Computed values

1. weberite-type Na2NiCrF7: PBEsol maximum atom-resolved spin moment 2.839 μ_B
2. GaBiN [R-3m]: r2SCAN+rVV10 density of electronic states g(E) within roughly 0.2 eV on either side of the Fermi level 0.208 states/eV per atom